First-principles data

Cr3SeI6Br in P3m1, trigonal by r2SCAN+U+rVV10 → hole mass (in the ab plane) 1.3 m_e, hole mass (along c) 7.8 m_e
MnUF6·3H2O in C2/c, monoclinic by r2SCAN+U → hole mass (at 5° from the normal to the ab plane) 11 m_e
Mn3SnP4O16 in Pm, monoclinic by r2SCAN+U → hole mass (along b) 1.4 m_e, hole mass (along c) 15 m_e
CsRbCd2F6 in P4/mmm by r2SCAN → hole mass (in the ab plane) 1.2 m_e, hole mass (along c) 1.0 m_e
K3Na3ScBr8 in R-3m by r2SCAN+rVV10 → hole mass (in the ab plane) 13 m_e
Mg(H2SO4)2(HSO4)2 in P21/c by r2SCAN+rVV10 → hole mass (along a) 5.6 m_e, hole mass (along b) 22 m_e
CaAsP in C2, monoclinic by r2SCAN → hole mass (at 8° from the normal to the bc plane) 0.30 m_e, hole mass (at 8° from c) 0.45 m_e, hole mass (along b) 1.9 m_e
NdBa2SbO6 in R-3, rhombohedral by r2SCAN → hole mass (in the ab plane) 3.5 m_e, hole mass (along c) 3.5 m_e
TiSc3Ag3Se8 in R-3m, rhombohedral by r2SCAN → hole mass (in the ab plane) 0.27 m_e, hole mass (along c) 0.89 m_e
Mg2NaCsSb2 in P4mm, tetragonal by r2SCAN+rVV10 → hole mass (in the ab plane) 0.40 m_e, hole mass (along c) 4.9 m_e
PrNpO2I2 in P4mm by r2SCAN+rVV10 → hole mass (in the ab plane) 17 m_e
lithium persulfide in P4_2/mnm, tetragonal by r2SCAN → hole mass (in the ab plane) 0.67 m_e
Co4Ca3O9 in P1, triclinic by r2SCAN+U → hole mass (at 8° from c) 13 m_e, hole mass (at 8° from a) 32 m_e
YSmBr3 in C2/m, monoclinic by r2SCAN+rVV10 → hole mass (along b) 1.6 m_e, hole mass (along a) 3.6 m_e
gadolinium oxide hydroxide in P2_1/m, monoclinic by r2SCAN → hole mass (along a) 1.4 m_e, hole mass (along b) 1.7 m_e, hole mass (normal to the ab plane) 12 m_e
ThHgNa2S4 in P2/m, monoclinic by r2SCAN → hole mass (along b) 0.52 m_e, hole mass (at 7° from the normal to the bc plane) 2.6 m_e, hole mass (at 7° from c) 8.4 m_e
GaBiSrO4 in Cmcm, orthorhombic by r2SCAN → hole mass (along c) 0.28 m_e, hole mass (along b) 2.2 m_e, hole mass (along a) 6.7 m_e
Li2KAsS4 in I-42m, tetragonal by r2SCAN → hole mass (in the ab plane) 2.5 m_e, hole mass (along c) 2.1 m_e
C3H4KN3O4 in C2/m by r2SCAN+rVV10 → hole mass (at 9° from [101]) 18 m_e, hole mass (at 16° from [10−1]) 42 m_e
PbGa2UCl8 in P2/m by r2SCAN+rVV10 → hole mass (at 11° from a) 17 m_e
YNH3Br3 in P-1, triclinic by r2SCAN+rVV10 → hole mass (at 5° from a) 0.75 m_e, hole mass (at 6° from [01−1]) 4.1 m_e, hole mass (at 14° from [1−1−1]) 26 m_e
VCa2F8 in C2/m, monoclinic by r2SCAN+U → hole mass (along b) 31 m_e
Pt3Cs2Se4 in Fmmm, orthorhombic by r2SCAN+rVV10 → hole mass (along b) 0.68 m_e, hole mass (along c) 0.85 m_e, hole mass (along a) 1.8 m_e
Pd4SrP6 in C2/c, monoclinic by r2SCAN → hole mass (along b) 0.33 m_e, hole mass (at 8° from a) 0.38 m_e, hole mass (at 8° from the normal to the ab plane) 0.80 m_e